First-principles data

| Formula | System | Theory | Remark | Mean length of the stretching bonds [Å] |
|---|---|---|---|---|
| OH-terminated α-cristobalite SiO2(101) with 4.9 single Si-OH groups per nm² | band of the symmetric La-O stretch of OH bonded to La (one mode per cell) at the reacting site before the step La-O-H* + Hf(NMe2)4 → La-O-Hf(NMe2)3* + HNMe2 (earlier: LaCp3 binds at O-H and loses Cp as CpH, then H2O replaces the grafted group's Cp with OH, releasing CpH (twice)), simulation cell of 1.6 nm² | rev-vdW-DF2 | other bonds also changed, which the equation doesn't show | 2.229 |
| hydroxylated m-HfO2(001) with 7.6 bridging OH/nm² | band of the antisymmetric Hf-O stretch of O bonded to three Hf (mixed with the skeletal bend at Hf bonded to Cl and four O; Hf-O stretch of O bonded to two Hf; the 2nd highest in wavenumber of 3 such; one mode per cell) at the reacting site after the step O-H* + (O)2HfCl2* → (O)3HfCl* + HCl (earlier: HfCl4 binds at O-H and loses Cl as HCl, then the grafted group loses Cl as HCl to another O-H; one surface proton had also moved), simulation cell of 1.1 nm² | rev-vdW-DF2 | the product may have lower forms | 2.097 |